Computed values

orthorhombic MoTiN (space group Pmn21) was studied in GGA-PBEsol, where its formation energy per atom equals -1.19 eV/atom. monoclinic W3ZrO8 (space group P2/m) was studied in GGA-PBE, where its crystal density equals 9.070 g/cm3, its mean NN distance equals 1.992 angstrom, its a-axis lattice constant equals 5.006 angstrom, its lattice constant b equals 2.807 angstrom, its c-axis lattice parameter equals 10.04 angstrom and its β (conventional cell) equals 90.49 deg. cubic AuZnAl (space group F-43m) was studied in rSCAN, where its formation energy per atom equals -0.30 eV/atom. hexagonal ordered MnSn0.5Si0.5 (space group P-6m2) was studied in PET-OMat-S (machine-learned potential), where its stiffness matrix element C44 equals 64.57 GPa. tetragonal CrAlHfN3 (space group I4mm) was studied in GGA-PBEsol, where its crystal density equals 8.614 g/cm3, its mean NN distance equals 2.031 angstrom, its a-axis lattice constant equals 3.020 angstrom, its c-axis lattice parameter equals 12.66 angstrom and its Al-site bond length averaged over the 6 nearest neighbours equals 2.092 angstrom. tetragonal sodium zinc antimonide (space group P4/nmm) was studied in r2SCAN+D3(BJ), where its density of electronic states g(E) within roughly 0.2 eV on either side of the Fermi level equals 0.065 states/eV per atom. Within GGA-PBE, alpha-gallium arsenate (space group P3121) (biaxial ε_∥ = +1%, (0001) plane) (remark: doubtful) is found to have a hole effective mass (harmonic mean over directions) of 5.491 mₑ. Within GGA-PBEsol, wurtzite silicon carbide is found to have a crystal density of 3.214 g/cm3, a mean NN distance of 1.884 angstrom, an a-axis lattice constant of 3.078 angstrom, a c-axis lattice parameter of 5.051 angstrom and a shortest distance between silicon and a neighbouring atom of 1.884 angstrom. Experiment gives SiC (P63mc) a density of 3.2 g/cm³ (2H wurtzite, single crystal, X-ray density, X-ray diffraction) and a = 3.082, c = 5.039 Å (α, hexagonal). Within SevenNet-0+D3(BJ) (machine-learned potential), rhombohedral VCr2AlO6 (space group R3) (biaxial ε_∥ = +1%, (0001) plane) (remark: not the ground state) is found to have a mean atomic volume of 10.0 Å³ per atom. Within GGA-PBEsol, Nb7Co6 mu phase (biaxial ε_∥ = -2%, (0001) plane) is found to have an out-of-plane strain normal to (0001) of 1.709 %. Within GGA-PBE, orthorhombic LuFe2Co2Pb2 (space group Pnnm) is found to have a formation energy per atom of 0.19 eV/atom. Within GGA-PBEsol, rhombohedral PbZnSe2 (space group R-3m) is found to have a density of electronic states g(E) within roughly 0.2 eV on either side of the Fermi level of 0.058 states/eV per atom. Within MACE-MPA-0 (machine-learned potential), HfZrTi2O8 (space group Pm) is found to have a mean atomic volume of 11.2 Å³ per atom. Y2VPO8 (space group I-4m2) (-2% biaxial strain in the (001) plane) was studied in PET-OMat-S (machine-learned potential), where its E_strained − E_unstrained equals 7.482 meV per atom and its half-trace of the in-plane stress tensor (compression negative) equals -4.826 GPa. HgCd2S2Se (space group P3m1) (-1.6% biaxial strain in the (0001) plane) was studied in Stillinger-Weber (force field), where its E_strained − E_unstrained equals 5.151 meV per atom and its half-trace of the in-plane stress tensor (compression negative) equals -2.037 GPa. Within rigid-ion Morse (force field), orthorhombic BaSrSnTiO6 (space group Pmmm) (+1.5% [001] uniaxial strain) is found to have a mean atomic volume of 13.2 Å³ per atom. Within LDA, rhombohedral MoTaCSi (space group R3m) is found to have a density of electronic states g(E) within roughly 0.2 eV on either side of the Fermi level of 0.778 states/eV per atom and a mean magnitude of the group velocity on the Fermi surface of 3.852 10⁵ m/s. Within LAK, Ti6CN5 (space group P2/m) is found to have a density of electronic states g(E) within roughly 0.4 eV on either side of the Fermi level of 0.377 states/eV per atom. Within AM05, orthorhombic ordered Hf0.25Ti0.75O2 (space group Immm) (biaxial ε_∥ = +1.5%, (001) plane) (remark: doubtful) is found to have an electron effective mass m* of 1.00 mₑ. A 2D sheet of ordered PbS0.5Se0.5 was studied in GGA-PBE (remark: doubtful), where its electron affinity χ equals 3.15 eV. orthorhombic WRuCuAl (space group Pmmm) (pressure: 5 GPa) was studied in r²SCAN, where its a-axis lattice constant equals 2.953 angstrom, its lattice constant b equals 4.287 angstrom, its c-axis lattice parameter equals 4.317 angstrom, its crystal density equals 11.41 g/cm3, its mean NN distance equals 2.603 angstrom and its shortest bond length from Al to its first coordination sphere equals 2.603 angstrom. trigonal ordered Zr0.5Ti0.5Se2 (space group P-3m1) (using the ZrSnSe4 cell parameters) was studied in PBE+D3(BJ), where its mean NN distance equals 2.658 angstrom and its Ti-site bond length averaged over the 6 nearest neighbours equals 2.616 angstrom. orthorhombic InB5N6 (space group Amm2) was studied in PBE+D3(BJ) (remark: doubtful), where its electron effective mass m* equals 1.14 mₑ. Within GGA-PBEsol, tetragonal perovskite lead titanate (+1.5% [001] uniaxial strain) (remark: doubtful) is found to have an electron effective mass m* of 0.86 mₑ. orthorhombic Zn3S2Se (space group Imm2) was studied in GGA-PBEsol, where its lowest zone-center optical phonon frequency (negative if imaginary) equals 76.79 cm^-1, its mean clamped-ion dielectric constant equals 6.490 and its n_avg (long-wavelength limit, mean over directions) equals 2.548. LaCo3B4O12 (space group R32) (+2% biaxial strain in the (0001) plane) was studied in GGA-PBEsol, where its mean atomic volume equals 9.4 Å³ per atom. Within GGA-PBEsol, orthorhombic ordered Ga0.5Al0.5As0.5P0.5 (space group Pmm2) (pressure: 4.5 GPa) is found to have a static relative permittivity of 11.9. Within PBE+U, hexagonal MnHg3OF6 (space group P63mc) is found to have a magnetic moment per atom of 0.46 Bohr magnetons per atom. Within GGA-PBE, tetragonal ordered SnZr0.5Ti0.5O3 (space group P4mm) is found to have a calculated electronic band gap of 1.18 eV. Within PW91, tetragonal tungsten digermanide (space group I4/mmm) (pressure: 3 GPa) is found to have a density of electronic states g(E) within roughly 0.2 eV on either side of the Fermi level of 0.270 states/eV per atom and a mean magnitude of the group velocity on the Fermi surface of 4.648 10⁵ m/s. monoclinic Pb2TeSeO6 (space group Pm) (using the Ba2TeSeO6 cell parameters) was studied in PBE0@PBE, where its calculated electronic band gap equals 4.34 eV. Within r²SCAN, tetragonal TaVS5 (space group I4mm) is found to have a crystal density of 2.958 g/cm3, a mean NN distance of 2.227 angstrom, an a-axis lattice constant of 6.297 angstrom, a c-axis lattice parameter of 11.11 angstrom and a V-site bond length averaged over the 5 nearest neighbours of 2.231 angstrom.